Calculated properties

PbMgCr2O8 [P-3m1] by r2SCAN => EFG Vzz (Cr) 1.46 ×10²¹ V/m², Cr-site field-gradient asymmetry parameter 0.00, magnitude of the Cr quadrupole coupling constant 5.30 MHz, highest pure quadrupole resonance frequency of chromium 2.65 MHz
La2Pd4GaSb3 [P-4m2] by r2SCAN => Fermi-level density of states g(EF) in the presence of SOC 0.42 per eV per atom
Ba4AsN [P2/m] by r2SCAN+rVV10 => volume 43.2 Å³/atom
Ba8As5Br [I-4] by r2SCAN+rVV10 => distance to the convex hull 0.0 meV/atom, atomisation energy per atom 4.01 eV atom⁻¹, density ρ 5.24 g/cc
Rh4Y3Ca [P4/mmm] by r2SCAN (remark: metallic, and in good metals electrons carry most of the heat) => ratio of bulk to shear moduli (K/G) 2.68, longitudinal sound velocity 4.58 km/s, shear-wave speed cs 2.29 km/s, average sound speed v_avg 2.57 km/s, Debye temperature θD 282 K, glass limit of κ_lat 0.70 W/(m K)
Ca3MgGa3 [Cmcm] by r2SCAN => closest Ga–Ga contact distance 2.62 Å, nearest-neighbour Mg–Ga distance 2.81 Å, nearest-neighbour Ca–Ga distance 3.16 Å
Zn3Mg6Ba [P21/m] by r2SCAN => mean Ba Bader volume 29.8 Å3, mean Mg Bader volume 12.0 Å3, mean Zn Bader volume 43.2 Å3
GdZn3N3 [P63/mmc], 155Gd Mössbauer spectrum by r2SCAN => δ(Gd) relative to the SmPd3 source 0.43 mm/s, quadrupole coupling eQV_zz at the Gd site 0.05 mm/s, EFG Vzz (Gd) 0.118 ×10²¹ V/m², Gd-site field-gradient asymmetry parameter 0.11
Mn2Si4O11 [P-1] by r2SCAN+U => mh* (6° from a) 12 m₀, hole eff. mass (15° from c) 19 m₀
Li2In2SiS6 [Cc] by r2SCAN => mean Li Bader volume 4.0 Å3, mean In Bader volume 17.9 Å3, mean Si Bader volume 5.3 Å3, mean S Bader volume 32.8 Å3
PtPdRhMn [Pmmm] by r2SCAN => nearest-neighbour Mn–Rh distance 2.72 Å, nearest-neighbour Pd–Pt distance 2.72 Å
Ga6PtPdBa2 [R-3m] by r2SCAN => Ba 5p electron count per atom (filled states) 5.9, centroid of the occupied Ba 5p PDOS (EF = 0) -14.06 eV, Pd 4d electron count per atom (filled states) 9.2, centroid of the occupied Pd 4d PDOS (EF = 0) -4.25 eV, Pt 5d electron count per atom (filled states) 9.0, centroid of the occupied Pt 5d PDOS (EF = 0) -3.74 eV